{"compound": "MgIn", "space_group": "P4/mmm", "system": "(110) surface, 4.6 Å film", "method": "DFT (PBEsol)", "surface energy σ [J m⁻²]": 0.69}
{"compound": "NbNO(110) surface", "space_group": "I41md", "system": "d_slab = 5.6 Å", "method": "MACE-MPA-0 (machine-learned potential)", "surface energy σ [J m⁻²]": 1.09}
{"compound": "Cr3B4", "space_group": "Immm", "system": "(100) surface, 5.8 Å film", "method": "DFT (PBEsol)", "remark": "doubtful", "surface energy σ [J m⁻²]": 4.00}
{"compound": "TaO2", "space_group": "I41/amd", "system": "(110) surface, 5.7 Å film", "method": "DFT (r2SCAN)", "surface energy σ [J m⁻²]": 2.15}